bare α-Al2O3(0001), surface Al atom (bonded to 3 O, and to I of the adsorbate; 0.4 Å above the adsorbate-free surface's top heavy atom; one of 3 alike) beside reacted TiI4 (split into I3Ti (on Al and O) and I (on Al)), coverage 0.73 per nm² by PBEsol ΔSCF on r²SCAN+rVV10 geometries (remark: its lab check passed, but had no case like this; its calibration, in a metal, may not carry over; other products may be lower) => E_B(Al 2p3/2) (adsorbate-free surface E_vac = 0, calibrated to one experimental line) 78.81 eV